DFT results

We ran HSE06 (relaxed in HSE06) on interstitial F in amorphous Ga-Zn oxide (Ga:Zn = 1:1) (at a site where it rests at charge -1 as a fluoride ion, with F bonded to Zn at 1.97 Å, Ga at 2.05 Å, Zn at 2.43 Å, Fermi level at the conduction band minimum, against ½F2) (remark: a learned potential made the glass; not checked against measurements; one site in one model) and found that its E_f (q = -1) is -3.56 eV.